Calculated properties

hydroxylated monoclinic HfO₂(1̄11) surface (2.3 terminal OH/nm², 2.3 bridging OH/nm²), O atom (bonded to Mo) of intact adsorbed MoO2Cl2, adsorption density 0.76 nm⁻²
functional: r2SCAN on r2SCAN+rVV10 geometries
Bader charge on O in the ground state: -0.72 e
Bader atomic charge q(O) in the core-hole final state, hole charge counted: -0.49 e
extra electrons in the adsorbate's Bader volumes with the core hole relative to the ground state (overestimate of charge transfer): 0.34

single gas-phase pair of neutral Rb and Tc atoms, lowest-energy spin-unrestricted solution found
functional: scalar-relativistic CCSD(T)
remark: unlike r2SCAN's
number of spin-up minus spin-down electrons with the atoms 1.6 Å apart: 2
number of spin-up minus spin-down electrons with the atoms 1.8 Å apart: 2

non-crystalline TiO₂ with 4.1 surface OH groups per square nanometer, reaction O-H* + TiCl4 → O-TiCl3* + HCl at a full inhibitor layer of aniline (bound by aniline + OH* → C6H6N* + H2O; 2.7 per nm²), 1.46 nm² periodic slab, gas held at 10 Pa
functional: transition-state theory on r2SCAN+rVV10
remark: not checked against measurements; one patch of a glass that a learned potential made; with estimated vibrations
base-10 logarithm of the reactive sticking coefficient, 250 °C: 0.0

amorphous Si₂N₂O surface with 1.7 NH₂/nm², 3.4 OH/nm² and 3.4 NH/nm², etch step (*NH)2(*O)SiF + HF(g) + HF(g) → (*NH)(*O)SiF2 + *NH2 + HF(g) (HF breaking the Si-N back bond, with a second HF as the proton's relay), 1.18 nm² cell, at the silicon atom that initially has bonds of 1.59 Å to fluorine, 1.64 Å to oxygen and 1.69 and 1.71 Å to nitrogen and loses the 1.71 Å bond
functional: r2SCAN+rVV10
remark: one patch of a glass that a learned potential made; one site of one small amorphous model; the saddle covers only a later part of the step; the saddle covers only part of the step; the surface is metastable, as it has a lower form; so low a frequency is only rough
lower limit of the transition-state imaginary vibrational frequency: 152 cm-1

Si dangling bond (back-bonded to two Ge and one O) near the HfO₂/SiO₂/Si₀.₇₅Ge₀.₂₅(001) interface with Si₀.₇₅Ge₀.₂₅ strained to Si, 0.4 Å into the Si0.75Ge0.25 from interface 4, the lower (001) face of Si0.75Ge0.25 against SiO2, total charge 0, reaction: Si• + H2O → Si-OH + H
functional: LC-ωPBE
remark: one path at one site in one model; the released atom ends up bonded, not free; more than one step, with one saddle converged; not checked against measurements
E_TS relative to neutral DB + H₂O(g): 0.71 eV

Cu(110) with adsorbed SiCl₄ and no other surface species or termination layer, molecularly adsorbed at 0.93 per nm²
functional: r2SCAN+rVV10
remark: at best metastable, as a reacted form is lower in r2SCAN+rVV10
sum of the net atomic Bader charges over the adsorbate: -0.04 e
change in surface work function due to the adsorbate: -0.65 eV

gas-phase HCl activation by PtCl₂(CO)₂ through oxidative addition to yield PtHCl₃(CO)₂
functional: PBE0-D3(BJ)//ωB97X-D3(BJ)
remark: the same calculation in ωB97M-V missed its lab check on transition metals' reaction enthalpies
ΔH_rxn at 298 K: 120.9 kJ mol⁻¹

rutile tin dioxide, vacancy–H defect pair (V_Sn–Hᵢ), charge -3, atom: O with 2 Sn at 1.93 to 1.95 Å, 2.2 Å from the defect
functional: r2SCAN ΔSCF
remark: such values missed their lab check
O 1s binding energy shift with respect to the pristine bulk: -2.62 eV
O 1s BE shift due to initial-state effects, relative to the perfect lattice: -2.67 eV
final-state term of the O 1s CLS (referenced to the defect-free bulk): 0.05 eV

amorphous oxide with a metal composition of In:Ga:Zn = 2:1:1, O atom (bonded to 2 In and 1 Ga; 3.15 Å from the defect) at interstitial H (charge +1; as a hydroxyl; nearest metals Ga at 2.4 Å, In at 2.5 Å, Zn at 2.6 Å, In at 2.6 Å and Zn at 3.0 Å)
functional: LAK on r2SCAN geometries
remark: such values missed their lab check; a learned potential made the glass
¹⁷O quadrupole coupling constant (C_Q): 4.47 MHz

hydroxylated MgO(111) (13.1 bridging OH/nm²) after OH → Cl exchange at 3.3 sites per nm², reaction OH(surface) + HCl(g) → Cl(surface) + H2O(g), surface area of 0.92 nm² per cell
functional: r2SCAN+rVV10
remark: not checked against measurements
coverage-averaged reaction energy, 0 → this coverage: -0.22 eV
mean energy of reaction for raising the coverage from 1.1 per nm² to this value: -0.13 eV

hydroxylated α-cristobalite SiO₂(101) (single silanols, 4.9 OH/nm²), O atom (bonded to V; accepting an H bond from O) of intact adsorbed VOCl3, adsorption density 0.61 nm⁻²
functional: r2SCAN+rVV10
O–V bond length: 1.57 Å
d(H···A) of the H-bond accepted from O: 2.11 Å
vertical position with respect to the top non-H surface atom prior to adsorption: 0.9 Å

cubic Mo₃Al in #223, Mo_Al-V_Al pair
functional: r2SCAN + transition-state theory with r2SCAN vibrations
remark: this method missed its lab check on diffusion in compounds
log10 of the defect diffusion coefficient in cm²/s at 300 °C: -33.6

diamond cubic silicon, F–O defect pair (Fᵢ–Oᵢ), charge +1, atom: F with 2 Si at 1.72 to 1.82 Å, part of the defect
functional: r2SCAN ΔSCF
remark: such values missed their lab check, which had only other elements; one k-point can split like atoms by about 0.3 eV
F 1s core-level shift with respect to the fluorine interstitial in the +1 charge state: -0.02 eV
initial-state contribution to the F 1s core-level shift relative to interstitial F in charge state +1: -0.02 eV
F 1s XPS shift due to final-state effects (referenced to interstitial fluorine in the +1 charge state): 0.00 eV

clean W(110), reaction HfCp(OMe)3 → C8H13HfO3* + H* (by C-H scission; HfCp(OMe)3 = (cyclopentadienyl)trimethoxohafnium) at a full inhibitor layer of acetylacetone (enol) (bound by Hacac → C5H7O2* + ½ H2; 2.7 per nm²), A = 1.48 nm² per cell
functional: r2SCAN+rVV10
TS bond length of the reacting C–H pair: 1.54 Å
TS bond length of the reacting H–W pair: 2.24 Å
TS bond length of the reacting C–W pair: 2.23 Å

amorphous In-Ga-Zn oxide (In:Ga:Zn = 10:1:1), O atom (bonded to 2 In and 1 Zn; 2.85 Å from the defect) at interstitial H (charge -1; as H on metal; nearest metals In at 1.9 Å, In at 1.9 Å, In at 2.4 Å, Zn at 2.7 Å and In at 3.0 Å)
functional: LAK on r2SCAN geometries
remark: such values missed their lab check; a learned potential made the glass; usually not the lowest form at this charge
¹⁷O quadrupole coupling constant (C_Q): 3.76 MHz

cubic Mo₃Si (trimolybdenum silicide) in #223, free-standing [111] NW (diameter 0.42 nm), periodic Mo₆Si₂ cell of 8 atoms, current parallel to the wire, at 300 K
functional: r2SCAN
remark: not checked against measurements; partly reconstructed from the ideal cut; gapped, so only thermal carriers conduct and the value is very unsure
conductance in the ballistic limit: 0.000 G₀
ballistic electrical conductance divided by cross-section area: 0.000 ×10¹⁵ S/m²
per-area ballistic conductance ratio (G/A)/(G/A)_bulk: 0.000
conductivity relative to bulk at the same constant relaxation time: 0.000